Simulation summary

Task: estimate the PBEsol result for substitutional Fe on the Ru site in AlRu in Pm3̄m (remark: not checked against measurements).
Answer: formation energy relative to the most stable Fe site in the extreme Ru-rich limit, where a native defect has zero formation energy 1.43 eV, formation energy relative to the most stable Fe site in the extreme Al-rich limit, where a native defect has zero formation energy 0.00 eV and relative formation energy of Fe (most stable site = 0) at chemical potentials midway between the two limits 0.30 eV